bare Ru(0001) surface, reaction Ru(dmbd)(CO)3 → C9H9O3Ru* + H* (by C-H scission; Ru(dmbd)(CO)3 = tricarbonyl(2,3-dimethylbutadiene)ruthenium) at a full inhibitor layer of butanethiol (bound by BuSH → C4H9S* + ½ H2; 5.7 per nm²), less one molecule per cell,, 10 Pa gas pressure, 1.57 nm² cell by transition-state theory on r²SCAN+rVV10 (remark: not checked against measurements; a higher saddle may lie on the way; with estimated vibrations) → log10 of the prefactor of the reaction from the adsorbed state in s⁻¹ (250 °C) 11.7
methylated amorphous SiO2 (a model of SiOCH), with 2.8 Si-CH3 and 1.4 OH per nm², reaction O-H* + SiHCl3 → O-SiCl3* + H2, 1.45 nm² cell, gas at 10 Pa by transition-state theory on r²SCAN+rVV10 (remark: this method missed its lab check on sticking probabilities; one patch of a glass that a learned potential made; the slab may have a lower form; with estimated vibrations) → log10 of the prefactor of the reaction from the adsorbed state in s⁻¹ (250 °C) 11.2, log10 of the rate constant of the reaction from the adsorbed state in s⁻¹ (250 °C) -2.8
clean TiN (100) facet, reaction benzaldehyde → C7H6O* (in which its C bonds to the surface's N), 10 Pa gas pressure, 1.16 nm² cell by transition-state theory on r²SCAN+rVV10 (remark: this method missed its lab check on sticking probabilities) → log10 of the prefactor of the reaction from the adsorbed state in s⁻¹ (250 °C) 13.5, log10 of the rate constant of the reaction from the adsorbed state in s⁻¹ (250 °C) 2.4
a-Si3N4 surface bearing 4.3 NH2 groups and 4.3 NH groups per nm², reaction N-H* + Si(nBu)(OH)3 → N-Si(nBu)(OH)2* + H2O (Si(nBu)(OH)3 = butyltrihydroxysilane), 10 Pa gas pressure, 1.16 nm² cell by transition-state theory on r²SCAN+rVV10 (remark: this method missed its lab check on sticking probabilities; its edge-sharing tetrahedra may be unusually reactive; one patch of a glass that a learned potential made; the slab has a lower form; with estimated vibrations) → log10 of the prefactor of the reaction from the adsorbed state in s⁻¹ (250 °C) 12.3, log10 of the rate constant of the reaction from the adsorbed state in s⁻¹ (250 °C) -2.7